Computed values

Task: estimate the r2SCAN result for Li5Hg3 [Cmmm].
Answer: unscreened plasma frequency 6.48 eV, root-mean-square Fermi velocity 9.24 ×10⁵ m/s, ρλ 11.2 ×10⁻¹⁶ Ω m², ħω_p,min 6.41 eV, largest principal plasma frequency 6.59 eV and product of bulk resistivity and mean free path (ρ_0λ) along the optimal axis 10.8 ×10⁻¹⁶ Ω m²

Task: estimate the r2SCAN+U result for double perovskite ReMnSr2O6.
Answer: Mn 3d orbital occupancy per atom 5.2, DOS-weighted average of E − E_F over occupied Mn 3d states -3.29 eV, Re 5d orbital occupancy per atom 4.1, DOS-weighted average of E − E_F over occupied Re 5d states -6.25 eV, O 2p orbital occupancy per atom 5.1 and DOS-weighted average of E − E_F over occupied O 2p states -4.61 eV

Task: estimate the HSE06 result for Sr2MgSbO6 [R-3].
Answer: largest magnitude of the magnetisation integrated over one O-centred atomic sphere 0.22 Bohr magnetons

Q: What does r2SCAN give for IrFe3Sc2 [R-3m, no. 166]?
A: The bulk modulus is 144 GPa.